Computed values

With r2SCAN, we obtain for an O atom (bonded to 2 In and 2 Zn; 2.91 Å from the defect) at an O vacancy (charge 0; the missing O was bonded to 2 In and 2 Zn; nearest metals Zn at 1.7 Å, In at 1.8 Å, In at 2.1 Å, Zn at 2.3 Å and Zn at 3.0 Å) in amorphous ternary oxide containing indium and zinc in a mole ratio of 1 to 1 (remark: such values missed their lab check; a learned potential made the glass) a NQCC C_Q for ¹⁷O of 3.47 MHz and an EFG asymmetry parameter η of 0.84.
With DD-RSH-CAM + a hydrogenic model with r²SCAN's band mass, we obtain for the Br_Te defect in BiSbTe3 (No. 10) (ordered alloy, 1e site, first shell of 2 Sb and 4 Bi atoms, mean neighbour distance 3.23 Å) (remark: an unsure finite-size correction; spin-orbit coupling matters here, and is left out; this method missed its lab check) a (+1/0) level relative to the valence band maximum of 0.47 eV and a (+1/0) level's depth below the conduction band minimum of 0.00 eV.
With RPBE, we obtain for Mo migration by the vacancy mechanism in W (Im-3m) (path: the lowest for long-range travel, on W's site, paired with a vacancy of W) (remark: a rival form or path lies close; the same calculation in PBEsol missed its lab check) a migration volume (positive if pressure raises the barrier) of 0.8 Å^3, a minimum ∂E_m/∂ε_biax over orientations, (110) plane, tensile strain positive of -71 meV/%, a biaxial strain sensitivity of the activation energy for migration, (110) plane, tension positive, signed maximum over orientations of 36 meV/% and a dE_m/dε (uniaxial stress ∥ [100], tensile ε > 0) of -7 meV/%.
With r²SCAN ΔSCF, we obtain for a Zn atom (neighbours O at 1.84, 1.86 and 1.93 Å; nearest metal Zn at 2.73 Å; 2.46 Å from the defect) at an O vacancy (charge +2; the missing O was bonded to 1 In and 3 Zn; nearest metals Zn at 2.0 Å, Zn at 2.2 Å, Zn at 2.5 Å, In at 2.6 Å and In at 3.3 Å) in amorphous ternary oxide containing indium and zinc in a mole ratio of 1 to 5 (remark: not checked against measurements; a learned potential made the glass; without the cell's charged background, about 0.2 eV higher per unit of positive charge) a Zn 2p binding energy relative to the average for zinc in the defect-free film of 0.94 eV.
With r2SCAN, we obtain for an In atom (neighbours O at 2.07, 2.13, 2.13, 2.14 and 2.20 Å; nearest metal In at 3.21 Å; 2.72 Å from the defect) at an O vacancy with one H 2.6 Å away (charge 0; as H on metal; the missing O was bonded to 4 In; the metals nearest to the vacant site are In at 2.1 Å, In at 2.2 Å, In at 2.6 Å, In at 2.7 Å and Ga at 3.6 Å) in a-InGaZnO4 at a low density of 5.53 g/cm³ (remark: a learned potential made the glass; this form is never the stable one in HSE06) a s-channel spin population in the atom's projector augmented-wave sphere of -0.001 electrons, an atomic p spin population (PAW sphere) of -0.001 electrons and a d-orbital spin population in the atom's PAW sphere of 0.000 electrons.
With rev-vdW-DF2, we obtain for the reaction ZrI3* → ZrI2* + I* on Al-terminated D023-ZrAl3(110) (remark: this method puts whole depositions too far uphill) a surface reaction energy ΔE, each adsorbate in its own cell of -0.31 eV.
With binary-encounter-Bethe (BEB) theory on G0W0 levels//ωB97X-D3(BJ), we obtain for gaseous Hf(OMe)3 (name: trimethoxohafnium) (remark: not checked against measurements) a ⟨σ_ion v⟩ for Maxwellian electrons at kT_e = 2 eV of 1.4e-15 m³/s, a ⟨σ_ion v⟩ for Maxwellian electrons at kT_e = 3 eV of 6.9e-15 m³/s, a ⟨σ_ion v⟩ for Maxwellian electrons at kT_e = 5 eV of 3.3e-14 m³/s and a ⟨σ_ion v⟩ for Maxwellian electrons at kT_e = 10 eV of 1.5e-13 m³/s.
With r2SCAN, we obtain for an In atom (bonded to 5 O; to 6 O without the defect; 2.83 Å from the defect) at interstitial H (charge -1; as H on metal; nearest metals In at 2.0 Å, In at 2.1 Å, In at 2.4 Å, In at 2.8 Å and In at 3.3 Å) in a-In2O3 (remark: not checked against measurements; a learned potential made the glass; usually not the lowest form at this charge; without the cell's charged background, about 0.2 eV higher per unit of positive charge; with the core hole its sign may differ) an In 1s XPS binding energy shift (initial-state approximation) referenced to the mean of all In sites in the defect-free film of 0.10 eV and an In 1s binding energy shift in the initial-state approximation, relative to the same atom without the defect of -0.03 eV.
Calculations on the product complex for the gas-phase ligand-exchange reaction InF3 + SiH2I2 → InF2I + SiH2FI (singlet state) with ωB97X-D3(BJ) yield an entropy relative to the separated reactants at 298 K and 1 bar of -144.4 J/(mol K), an In–I bond length (additional bond between the reactants) of 2.86 Å, a Mayer bond order of the additional In–I bond between the two reactants of 0.41 and a Hirshfeld charge of the first reactant fragment of -0.29 e.
With harmonic transition-state theory on rev-vdW-DF2, we obtain for the reaction Ru(CH3NC(CH3)NCH2)(Me-amd)* → Ru(Me-amd)* + CH3NC(CH3)NCH2* on Ru(10-15) (Me-amd: N,N'-dimethylacetamidinate) (remark: this method missed its lab check on barriers) a log10 of the forward rate constant in s⁻¹ at 200 °C of 11.2, a log10 of the forward rate constant in s⁻¹ at 300 °C of 11.5, a log10 of the forward rate constant in s⁻¹ at 400 °C of 11.6 and a log10 k_b (s⁻¹ per site, unit coverages) at 300 °C of 7.1.
With r²SCAN+rVV10 on rev-vdW-DF2 geometries, we obtain for an ordered monolayer of the thiol C10H5F17S (R-SH → RS* + ½ H2, R = 1H,1H,2H,2H-perfluorodecyl) on bare Cu(110) (3.19 molecules per nm², 2 per cell) (remark: not checked against measurements; without the metal adatoms that real thiolates bind; a thicker slab binds a little more weakly) a monolayer formation energy per molecule from the uncoated substrate and the vapor (negative values favorable) of -2.59 eV.
Calculations on oxygen vacancy in amorphous In–Ga–Zn–O (In:Ga:Zn = 2:1:2) (mean of the values at the individual sites) with DD-PBE0 (remark: a learned potential made the glass; not checked against measurements; leaves out sites that trap nothing, so probably too deep for the whole film; some of its traps are shallow in r2SCAN, and may ionise in a larger cell) yield a (+2/0) level's depth below the conduction band minimum of -0.01 eV and a CTL (+2/0) depth from the CBM, including any downhill hop at each charge of -0.13 eV.